Simulation summary

crystal	symmetry	system	functional	remark	ionization potential [eV]	experimental value
ordered CdSn0.5Ge0.5As2(100)	I-42m	5.9 Å thick	r²SCAN	-	5.3	-
AlSb(101)	P42/mnm	11.3 Å thick	SOGGA	-	4.9	AlSb (phase not stated): ionisation energy 5.22 eV (photothreshold)
BaLaFeO4(100)	I4mm	7.5 Å thick	r²SCAN	-	3.2	-
Hf3S3Se2Te	-	neutral Te-on-S antisite in a sheet, 36-atom cell	HSE	doubtful	5.9	-
LaCoC2	Amm2	(110) surface, 11.8 Å film	r2SCAN+rVV10	-	3.1	-
K2MnCl4Br2(101)	I4/mmm	11.3 Å thick	HSE	-	7.3	-
ThNCl(100)	P4/nmm	12.1 Å thick	GGA-PBEsol	-	4.5	-
ordered W0.5Mo0.5STe	-	sheet	HSE	doubtful	4.7	-
SrMgBiI	R-3m	sheet, layer count 1	DFT-LDA	-	5.1	-
LiZnPO4(100)	I-4	4.7 Å thick	HSE	-	8.8	-
Lu2O3(0001)	R-3c	4.9 Å thick	GGA-PBEsol	-	3.4	-
NaBGeO4(100)	I-4	4.8 Å thick	HSE	-	6.9	-